Computed values

Compound, Case, Theory, Remark, Net spin on all the Sb atoms [electrons], Net spin on all the Si atoms [electrons]
diamond cubic Si, "Sb–vacancy pair (E center), q = -2, S = 1/2, approximately D3d symmetry", HSE06, probably depends on the cell's size; sensitive to the k-mesh, 0.07, 0.93